DFT results

r2SCAN run on tetragonal platinum(II) sulfide (space group P42/m), (001) face, terminated by a half layer of Pt over 2 S finished: filled surface-state level above E_v = 0.21 eV, offset of the empty surface band minimum below the bulk CBM = 0.11 eV, direction-averaged surface stress (tensile positive) = 0.3 N/m
r2SCAN run on zircon-type erbium orthovanadate, (100) face, terminated by O over ErVO2 (remark: 4f levels left out) finished: filled surface-state level above E_v = 0.39 eV, direction-averaged surface stress (tensile positive) = 1.6 N/m
r2SCAN run on Zn2SiO4-III (space group Pnma), (011) surface, ending in O over Zn, O and ZnO finished: filled surface-state level above E_v = 0.24 eV, direction-averaged surface stress (tensile positive) = -0.6 N/m
r2SCAN run on orthorhombic tellurium trioxide (space group Pnna), (010) face, terminated by a half layer of O over O and Te finished: filled surface-state level above E_v = 0.96 eV, direction-averaged surface stress (tensile positive) = -0.7 N/m
r2SCAN+U run on rhombohedral AlCrF6 (space group R-3), (01-12) face, terminated by F over 2 F finished: filled surface-state level above E_v = 1.06 eV, direction-averaged surface stress (tensile positive) = 0.3 N/m
r2SCAN run on LiTbO2 (space group Pnma), (001) surface, ending in Li over half a plane of O, O and Tb (remark: 4f levels left out) finished: filled surface-state level above E_v = 0.49 eV, offset of the empty surface band minimum below the bulk CBM = 1.12 eV, direction-averaged surface stress (tensile positive) = 0.2 N/m
r2SCAN run on tetragonal ordered Hf0.5Ti0.5O2 (space group I-4m2), (100) face, terminated by HfTiO4 over HfTiO4 finished: filled surface-state level above E_v = 0.19 eV, direction-averaged surface stress (tensile positive) = 2.0 N/m
r2SCAN run on tetragonal BaAgSF (space group P4/nmm), (101) face, terminated by Ba over AgF finished: filled surface-state level above E_v = 0.18 eV, direction-averaged surface stress (tensile positive) = -0.1 N/m
r2SCAN run on beta-lithium metatitanate (space group C2/c), (13-3) face, terminated by Li2TiO3 over Li2TiO3 finished: filled surface-state level above E_v = 0.22 eV, direction-averaged surface stress (tensile positive) = 1.7 N/m
r2SCAN run on HgBeS2 (space group I-42d), (101) surface, ending in half a plane of S over Hg finished: filled surface-state level above E_v = 0.80 eV, direction-averaged surface stress (tensile positive) = -0.1 N/m
r2SCAN+rVV10 run on monoclinic cesium tetraiodomercurate (space group P21/m), (001) face, terminated by Cs over I finished: filled surface-state level above E_v = 0.12 eV, direction-averaged surface stress (tensile positive) = 0.1 N/m
r2SCAN+U run on Sr2FeTaO6 (space group P21/c), (10-1) surface, ending in half a plane of O over half a plane of O and O finished: filled surface-state level above E_v = 0.60 eV, offset of the empty surface band minimum below the bulk CBM = 0.21 eV, direction-averaged surface stress (tensile positive) = 0.3 N/m